Calculated properties

According to r2SCAN+rVV10, monoclinic Eu₄BiI₅ [C2/m, No. 12] has a calculated bandgap energy of 0.36 eV.